the gas-phase dissociative ionization e⁻ + PtBr(CO)2 → PtBr(CO)⁺ + CO + 2 e⁻ by r2SCAN-D4//ωB97X-D3(BJ) (remark: not checked against measurements) → 0 K thermochemical threshold energy 11.03 eV
CsCl-type IrAl(110) / C11b WSi2(110) junction, sequence from the lowest layer up, 11:8 near-coincidence of surface cells, strains within 1.9%, 13° rotation between one crystal's close-packed rows and the next's by DFT-PBEsol (remark: the same calculation in r2SCAN missed its lab check; an idealized interface) → work of adhesion Wad of the IrAl (lower)/WSi2 (upper) interface 3.28 J m⁻²
2H-AlN, Sr at the Al position (SrAl), [defect] = 1×10²⁰ cm⁻³, q = -1, ignoring scattering from mobile carriers by PBEsol (partly with r2SCAN force constants) + T-matrix and Boltzmann transport (remark: the same calculation in r2SCAN missed its lab check on dopants that give free carriers; the defect's scattering is probably a little low) → in-plane (⊥ c) lattice thermal conductivity at room temperature 106 W m⁻¹ K⁻¹, κph(300 K) along c 106 W m⁻¹ K⁻¹
SiH(OSiH3)2–OSiH3 + OH⁻ reaction in water (Si–O cleavage, cluster model of HSQ), 1 M etchant, 3 more waters treated explicitly, associative channel by LC-ωPBE-D3(BJ)/SMD//B3LYP-D4 (remark: this method missed its lab check) → Gibbs free energy of the reactant complex relative to the separated reactants at 25 °C 43.9 kJ mol⁻¹, Gibbs free energy of the first transition state (Si-O bond formation and H transfer) relative to the separated reactants at 25 °C 46.0 kJ mol⁻¹, ΔG of the adduct intermediate with respect to the separate reactants at 25 °C 8.4 kJ mol⁻¹, ΔG of TS2 vs. separated reactants (Si–O cleavage, 25 °C) 36.6 kJ mol⁻¹, Gibbs free energy change from the separated reactants to the product complex at 25 °C -6.2 kJ mol⁻¹
aqueous reaction HF + H6O5Si3 (SMILES O[Si]1(O)O[SiH2]O[SiH2]O1) → SiF(OH)2(OSiH2OSiH2OH), un-ionized molecules at 1 M in pure water, without explicit solvation by r2SCAN-D4/SMD//B3LYP-D4 (remark: checked against only a few measurements; the continuum hydrates HF too weakly) → free-energy change ΔG from reactants to products at 25 °C -27.4 kJ mol⁻¹
the gas-phase dissociative ionization e⁻ + Pd(PF3) → Pd + PF3⁺ + 2 e⁻ by CCSD(T)//ωB97X-D3(BJ) (remark: not checked against measurements) → 0 K thermochemical threshold energy 13.40 eV
P42/nmc tetragonal Hf0.5Zr0.5O2 containing 6.25% yttrium and 6.25% tantalum on the metal sites, zero external stress, random alloy modelled by one Hf14Zr14Y2Ta2O64 SQS by DFT (LDA) (remark: the same calculation in r2SCAN+rVV10 missed its lab check) → energy relative to the polar o-phase (Pca2_1) 25.1 meV per formula unit
Si on C's site near the interface of SiO2 on the polar faces of 4H-SiC, 0.4 Å into the 4H-SiC from interface 2, the C face, (000-1), of 4H-SiC against SiO2, at a site bonded to 4 Si by hybrid DFT (HSE06) (remark: one site in one model) → net spin magnetic moment in charge state +1 1 μB, minimum bond length at the Si atom (Si–Si bond), charge state +1 2.19 Å, atomic charge of Si in the intrinsic atomic orbital basis, charge state +1 -0.20 e, maximum Hirshfeld spin moment on a single atom (Si), charge state +1 0.24 μB
cyclo[C(CH)CCCCHCH]* → cyclo[C(C)CCCCHCH]* + H* on Ru(10-15) by r2SCAN+rVV10//rev-vdW-DF2 (remark: the same calculation in rev-vdW-DF2 missed its lab check) → barrier height from the adsorbed reactant to the transition state 0.75 eV
gaseous Se(SiMe3)F⁻, doublet, rearranged, anion of: fluoro(trimethylsilyl)selenium by ωB97X-D3(BJ) → Hirshfeld charge of the selenium atom -0.30 e, Hirshfeld charge of the fluorine atom -0.30 e, Hirshfeld spin population ρ_spin(Se) 0.90, Hirshfeld spin population ρ_spin(F) 0.02
β-Si3N4(0001) with 6.0 NH2 and 6.0 NH per nm², band of the bend of CH bonded to two C and Hf (the 4th highest in wavenumber of 5 such; 2 modes per cell) at the reacting site after the step N-H* + HfCp(NMe2)3 → N-Hf(C5H5)(NMe2)2* + HNMe2, 1.5 nm² cell by DFT-PBEsol (remark: not checked against measurements; the product may have lower forms; rough, from few k-points) → infrared intensity per cell, sum of the two in-plane polarizations 8.9 km/mol
CsCl-type RuAl Σ3 (112)[1-10] symmetric tilt boundary with interstitial N, with 1.15 solute atoms per square nanometre by PBEsol + Landauer transport (remark: the same calculation in r2SCAN missed its lab check on pure metals' clean boundaries) → solute-induced increase in specific grain boundary resistance 0.096 fΩ m², RA product 0.717 fΩ m², ⟨R⟩, average electron reflection probability 49.5 %, areal Landauer conductance 0.6896 ×10¹⁵ S/m²
vapor-phase elimination of atomic Cl from HfOCl2 to give HfOCl by CCSD(T)//ωB97X-D3(BJ) (remark: not checked against measurements) → bond dissociation energy D_0 4.95 eV
gas-phase ion-pair formation e⁻ + ZnMe(CF3) → ZnMe⁺ + CF3⁻ + e⁻ by r2SCAN-D4//ωB97X-D3(BJ) (remark: not checked against measurements) → 0 K thermochemical threshold energy 8.93 eV
InGaZnO4 in the amorphous state, reaction Ga-O + H2 → Ga-H + H-O of one molecule with one Ga-O bond, one scissile bond (1.89 Å, chosen for a low TS), attacked Ga center bound to 5 O, leaving-group O to 2 Ga and 1 Zn at 96° and 149° to the scissile bond by transition-state theory on r2SCAN+rVV10 (remark: not checked against measurements; a learned potential made the glass; other bonds change too; the search is unsure in glasses with a metal; reducing the cations instead may be far more favourable; includes the molecule's move from another atom, where it may react more easily; the attacked bond doesn't fully break; no tunnelling or back reaction) → common logarithm of the rate constant in s⁻¹ at T = 400 °C, given a molecule neighboring the bond 12.4, common logarithm of the rate constant in s⁻¹ at T = 900 °C, given a molecule neighboring the bond 12.6
(001) facet of monoclinic-phase HfO2, fluorinated to 7.6 bridging F per nm², surface Hf atom (bonded to 4 O and 2 F, and to Cl of the adsorbate; 0.9 Å below the adsorbate-free surface's top heavy atom) beside reacted SiMe3Cl (split into C3H9Si (on O) and Cl (on Hf)), 0.95 nm⁻² coverage by HSE06 ΔSCF on r2SCAN+rVV10 geometries (remark: its lab check passed, but had no case like this; one of several forms of this termination; the surface is metastable, as it has a lower form; other products may be lower; less sure for a transition metal in a compound) → Hf 4f7/2 relative binding energy (substrate line set to zero) 0.54 eV